crystal  space group  functional  remark  energy of mixing from AgGaBr2I2 and AgInBr2I2 in the P1 structure [meV/atom]
GaInAg2Br4I4  P1, #1  DFT-LDA  doubtful: it includes the strain energy of another functional's geometry  0.829